V$_{3}$Pd$_{7}$ in C2/m | r2SCAN | (ρλ)_max (worst transport axis) 30.8 ×10⁻¹⁶ Ω m²
Sc$_{4}$Ir$_{3}$Ag in R$\bar{3}$m | r2SCAN | (ρλ)_max (worst transport axis) 12.7 ×10⁻¹⁶ Ω m²
Ru$_{5}$AlGe$_{4}$ in P4/mmm | r2SCAN | (ρλ)_max (worst transport axis) 20.1 ×10⁻¹⁶ Ω m²
Sr$_{4}$Ag$_{3}$Zn in Pmm2 | r2SCAN | (ρλ)_max (worst transport axis) 32.0 ×10⁻¹⁶ Ω m²
TiCo$_{5}$ in Cmmm | r2SCAN | (ρλ)_max (worst transport axis) 16.4 ×10⁻¹⁶ Ω m² | spin polarisation of the current 10 %
Ba$_{4}$LuRe$_{2}$O$_{12}$ in R$\bar{3}$m | r2SCAN | (ρλ)_max (worst transport axis) 121 ×10⁻¹⁶ Ω m² | spin polarisation of the current 99 %
Ni$_{14}$ZnSn in P4/mmm | r2SCAN | (ρλ)_max (worst transport axis) 12.2 ×10⁻¹⁶ Ω m² | spin polarisation of the current 55 %
LaPd$_{2}$SiP in I4mm | r2SCAN | (ρλ)_max (worst transport axis) 16.7 ×10⁻¹⁶ Ω m²
BaIn$_{2}$Sn$_{2}$ in I4/mmm | r2SCAN | (ρλ)_max (worst transport axis) 22.0 ×10⁻¹⁶ Ω m²
CrB-type SrSi in Cmcm | r2SCAN | (ρλ)_max (worst transport axis) 95.3 ×10⁻¹⁶ Ω m²
SrNi$_{2}$Si$_{2}$ in Cmcm | r2SCAN | (ρλ)_max (worst transport axis) 19.5 ×10⁻¹⁶ Ω m²
HfZrTiNiPd$_{3}$As$_{4}$ in Pm | r2SCAN | (ρλ)_max (worst transport axis) 313 ×10⁻¹⁶ Ω m²